r2SCAN meta-GGA run on PbUO4 in R-3m finished: high-frequency dielectric constant ε∞ (r2SCAN) = 7.13
r2SCAN meta-GGA run on ramsdellite TiO2 in Pnma finished: mass density = 3.90 g/cm^3, formation energy with respect to competing phases = 57 meV atom⁻¹, cohesive energy (E_coh) = 6.72 eV/atom; vs experiment: density 3.87 g/cm³ (TiO2-R (ramsdellite)); TiO2 (rutile, P42/mnm): cohesive energy 6.6 eV per atom
band alignment in G0W0 (on r2SCAN's bands) run on monoclinic PbHfO4 in Pc, (010) facet finished: ionization energy (G0W0) = 8.65 eV, E_vac − E_CBM (G0W0, most stable face) = 5.85 eV
r2SCAN+rVV10 run on Sr2CuO2I in Pmmn, (001) surface finished: valence band maximum below the vacuum level = 4.5 eV
r2SCAN meta-GGA run on orthorhombic Ba2Pt2Cu in Cmce, (010) facet finished: work function = 2.3 eV
VASP (PBEsol, Makov-Payne) run on fourfold vacancy beside Sn and Sc in HfO2 at Δμ(O) = −2 eV finished: first-electron trap depth = 1.76 eV, relaxation energy (1st e⁻) = 1.38 eV, correlation energy (U) = -0.486 eV
HSE06 hybrid DFT run on cubic BaHF in F-43m finished: calculated bandgap = 5.0 eV
r2SCAN meta-GGA run on hexagonal Nb3V2Ge3 in P6_3/mcm (remark: the magnetic order is undecided) finished: largest atomic magnetic moment = 0.09 μ_B, μ0M = 0.04 T, magnitude of the spin polarisation of the Fermi-level density of states = 17 %, lowest energy among non-FM spin configurations, referenced to FM = 3 meV per magnetic atom
r2SCAN-D4 run on SiO2 zeolite TON with 12 bridging CH2 groups finished: mass density = 1.72 g/cm^3
r2SCAN+rVV10 run on trigonal La2TeS2 in P-3m1 finished: E_f = -2.3 eV/atom
rev-vdW-DF2 run on rhombohedral K2CuScCl6 in R3 finished: cell volume per atom = 27 Å³/atom
DFT (PBEsol) run on Nb5Ga3 in I4/mcm finished: calculated bandgap = 0.0 eV; vs experiment: band gap 0 eV (tetragonal, a metal, no gap)